Computed values

formula, space group, case, method, work function Φ [eV]
tetragonal NiCu5, #123, "(110) facet, 3.6 Å thick layer", DFT-PBE, 4.83
orthorhombic Ti2Mo2CN, #44, "(100) facet, 4.2 Å thick layer", DFT-PBEsol, 3.63